First-principles data

DFT-r2SCAN predicts that NaPd3O4 in Pm-3n (remark: metallic, and in good metals electrons carry most of the heat) has a bulk over shear modulus of 3.04, a longitudinal sound speed of 6.02 km/s, a transverse sound speed of 2.88 km/s, a mean sound speed of 3.24 km/s, a Debye temperature of 429 K and a minimum lattice thermal conductivity of 1.3 W/(m K).
DFT-r2SCAN gives trigonal TlMnAs<sub>3</sub>S<sub>6</sub> in P31c, trigonal a bulk over shear modulus of 1.54, a longitudinal sound speed of 2.76 km/s, a transverse sound speed of 1.62 km/s, a mean sound speed of 1.80 km/s, a Debye temperature of 184 K and a minimum lattice thermal conductivity of 0.39 W/(m K).
DFT-r2SCAN gives Fe2CoGe in P4/mmm (remark: metallic, and in good metals electrons carry most of the heat) a bulk over shear modulus of 2.11, a longitudinal sound speed of 5.36 km/s, a transverse sound speed of 2.89 km/s, a mean sound speed of 3.22 km/s, a Debye temperature of 417 K and a minimum lattice thermal conductivity of 1.2 W/(m K).
DFT-r2SCAN gives ScHf2ZnN in P4/mmm (remark: metallic, and in good metals electrons carry most of the heat) a bulk over shear modulus of 1.49, a longitudinal sound speed of 5.38 km/s, a transverse sound speed of 3.20 km/s, a mean sound speed of 3.54 km/s, a Debye temperature of 413 K and a minimum lattice thermal conductivity of 1.0 W/(m K).
DFT-r2SCAN gives hexagonal Cr<sub>4</sub>GaC<sub>2</sub>As in P-6m2, hexagonal (remark: metallic, and in good metals electrons carry most of the heat) a bulk over shear modulus of 1.65, a longitudinal sound speed of 6.39 km/s, a transverse sound speed of 3.70 km/s, a mean sound speed of 4.11 km/s, a Debye temperature of 535 K and a minimum lattice thermal conductivity of 1.5 W/(m K).
DFT-r2SCAN predicts that cubic TiPtZn<sub>2</sub> in F-43m, cubic (remark: metallic, and in good metals electrons carry most of the heat) has a bulk over shear modulus of 4.87, a longitudinal sound speed of 4.40 km/s, a transverse sound speed of 1.77 km/s, a mean sound speed of 2.00 km/s, a Debye temperature of 244 K and a minimum lattice thermal conductivity of 0.74 W/(m K).
DFT-r2SCAN predicts that monoclinic Pt<sub>4</sub>Ga<sub>3</sub>Ge in Pm, monoclinic (remark: metallic, and in good metals electrons carry most of the heat) has a bulk over shear modulus of 2.66, a longitudinal sound speed of 3.72 km/s, a transverse sound speed of 1.86 km/s, a mean sound speed of 2.09 km/s, a Debye temperature of 245 K and a minimum lattice thermal conductivity of 0.64 W/(m K).
DFT-r2SCAN predicts that monoclinic PrPdSi in P2<sub>1</sub>/c, monoclinic (remark: metallic, and in good metals electrons carry most of the heat) has a bulk over shear modulus of 2.35, a longitudinal sound speed of 4.70 km/s, a transverse sound speed of 2.45 km/s, a mean sound speed of 2.74 km/s, a Debye temperature of 295 K and a minimum lattice thermal conductivity of 0.70 W/(m K).
DFT-r2SCAN gives SrPdCr2O8 in P-3 a bulk over shear modulus of 1.03, a longitudinal sound speed of 3.27 km/s, a transverse sound speed of 2.13 km/s, a mean sound speed of 2.34 km/s, a Debye temperature of 285 K and a minimum lattice thermal conductivity of 0.70 W/(m K).
DFT-r2SCAN gives tetragonal LaCu<sub>2</sub>Al<sub>4</sub>Si in P4/nmm, tetragonal (remark: metallic, and in good metals electrons carry most of the heat) a bulk over shear modulus of 1.37, a longitudinal sound speed of 6.41 km/s, a transverse sound speed of 3.90 km/s, a mean sound speed of 4.31 km/s, a Debye temperature of 494 K and a minimum lattice thermal conductivity of 1.2 W/(m K).
DFT-r2SCAN predicts that orthorhombic La<sub>3</sub>AgGa in Cmcm, orthorhombic (remark: metallic, and in good metals electrons carry most of the heat) has a bulk over shear modulus of 2.06, a longitudinal sound speed of 3.07 km/s, a transverse sound speed of 1.66 km/s, a mean sound speed of 1.86 km/s, a Debye temperature of 178 K and a minimum lattice thermal conductivity of 0.37 W/(m K).
DFT-r2SCAN predicts that cubic La<sub>2</sub>CrGa<sub>6</sub> in Fm-3m, cubic (remark: metallic, and in good metals electrons carry most of the heat) has a bulk over shear modulus of 1.67, a longitudinal sound speed of 4.38 km/s, a transverse sound speed of 2.53 km/s, a mean sound speed of 2.81 km/s, a Debye temperature of 304 K and a minimum lattice thermal conductivity of 0.70 W/(m K).
DFT-r2SCAN predicts that orthorhombic LiSrAs in Pnma, orthorhombic has a bulk over shear modulus of 1.43, a longitudinal sound speed of 4.47 km/s, a transverse sound speed of 2.69 km/s, a mean sound speed of 2.97 km/s, a Debye temperature of 310 K and a minimum lattice thermal conductivity of 0.67 W/(m K).
r²SCAN+rVV10 predicts that orthorhombic TaTe<sub>5</sub> in Cmcm, orthorhombic (remark: metallic, and in good metals electrons carry most of the heat) has a bulk over shear modulus of 1.89, a longitudinal sound speed of 2.32 km/s, a transverse sound speed of 1.29 km/s, a mean sound speed of 1.44 km/s, a Debye temperature of 136 K and a minimum lattice thermal conductivity of 0.27 W/(m K).
DFT-r2SCAN predicts that rhombohedral Ca<sub>4</sub>PdAgAu<sub>2</sub> in R-3m, rhombohedral (remark: metallic, and in good metals electrons carry most of the heat) has a bulk over shear modulus of 2.45, a longitudinal sound speed of 3.42 km/s, a transverse sound speed of 1.76 km/s, a mean sound speed of 1.97 km/s, a Debye temperature of 205 K and a minimum lattice thermal conductivity of 0.47 W/(m K).
DFT-r2SCAN predicts that monoclinic Ca<sub>3</sub>Zn<sub>4</sub>Si<sub>2</sub> in C2/m, monoclinic (remark: metallic, and in good metals electrons carry most of the heat) has a bulk over shear modulus of 1.35, a longitudinal sound speed of 5.26 km/s, a transverse sound speed of 3.22 km/s, a mean sound speed of 3.55 km/s, a Debye temperature of 383 K and a minimum lattice thermal conductivity of 0.85 W/(m K).
DFT-r2SCAN predicts that tetragonal Cu<sub>2</sub>Au<sub>4</sub>Al in I4/mmm, tetragonal (remark: metallic, and in good metals electrons carry most of the heat) has a bulk over shear modulus of 3.99, a longitudinal sound speed of 3.67 km/s, a transverse sound speed of 1.59 km/s, a mean sound speed of 1.79 km/s, a Debye temperature of 210 K and a minimum lattice thermal conductivity of 0.59 W/(m K).
DFT-r2SCAN gives cubic TlBa<sub>2</sub>SbO<sub>6</sub> in Fm-3m, cubic a bulk over shear modulus of 2.03, a longitudinal sound speed of 5.35 km/s, a transverse sound speed of 2.92 km/s, a mean sound speed of 3.26 km/s, a Debye temperature of 394 K and a minimum lattice thermal conductivity of 1.0 W/(m K).
DFT-r2SCAN predicts that Ti6CuTe2 in P-62m (remark: metallic, and in good metals electrons carry most of the heat) has a bulk over shear modulus of 1.95, a longitudinal sound speed of 5.74 km/s, a transverse sound speed of 3.17 km/s, a mean sound speed of 3.53 km/s, a Debye temperature of 404 K and a minimum lattice thermal conductivity of 0.99 W/(m K).
DFT-r2SCAN gives orthorhombic Y<sub>4</sub>CuAu<sub>3</sub> in Pmm2, orthorhombic (remark: metallic, and in good metals electrons carry most of the heat) a bulk over shear modulus of 5.97, a longitudinal sound speed of 3.39 km/s, a transverse sound speed of 1.25 km/s, a mean sound speed of 1.42 km/s, a Debye temperature of 148 K and a minimum lattice thermal conductivity of 0.40 W/(m K).
r²SCAN+rVV10 predicts that triclinic C<sub>16</sub>H<sub>22</sub>N<sub>10</sub>O<sub>10</sub> in P-1, triclinic has a bulk over shear modulus of 2.20, a longitudinal sound speed of 3.73 km/s, a transverse sound speed of 1.99 km/s, a mean sound speed of 2.22 km/s, a Debye temperature of 320 K and a minimum lattice thermal conductivity of 1.0 W/(m K).
r²SCAN+U predicts that triclinic CaCo<sub>3</sub>V<sub>4</sub>O<sub>12</sub> in P1, triclinic has a bulk over shear modulus of 2.07, a longitudinal sound speed of 8.24 km/s, a transverse sound speed of 4.47 km/s, a mean sound speed of 4.98 km/s, a Debye temperature of 690 K and a minimum lattice thermal conductivity of 2.1 W/(m K).
r²SCAN+rVV10 predicts that monoclinic Mn(SCN)<sub>2</sub> in C2/m, monoclinic has a bulk over shear modulus of 1.99, a longitudinal sound speed of 4.02 km/s, a transverse sound speed of 2.21 km/s, a mean sound speed of 2.46 km/s, a Debye temperature of 283 K and a minimum lattice thermal conductivity of 0.70 W/(m K).
DFT-r2SCAN predicts that tetragonal CrRuZn<sub>2</sub> in P4mm, tetragonal (remark: metallic, and in good metals electrons carry most of the heat) has a bulk over shear modulus of 2.06, a longitudinal sound speed of 5.27 km/s, a transverse sound speed of 2.86 km/s, a mean sound speed of 3.20 km/s, a Debye temperature of 400 K and a minimum lattice thermal conductivity of 1.1 W/(m K).